First-principles data

pyrite-type ruthenium disulfide (Pa-3)
functional: revTPSS
remark: doubtful: it includes the strain energy of another functional's geometry
formation energy from the elements: -0.5 eV per atom
experimental value: formation enthalpy -197 kJ/mol (single crystal)